Computed values

With PBEsol on HSE06 geometries, we obtain for the Si self-interstitial in diamond cubic Si (charge -1, spin 1/2, about C2v symmetry, nucleus: Si with 4 Si at 2.35 to 2.36 Å, 5.99 Å from the atom with the most spin, mean of 4 alike) (remark: probably depends on the cell's size; sensitive to the k-mesh; the isotropic part lacks core polarization) a ²⁹Si a$_{iso}$ of -10.1 MHz and an A$_{dip}$(²⁹Si) (A∥ = A$_{iso}$ + 2A_dip) of 0.07 MHz.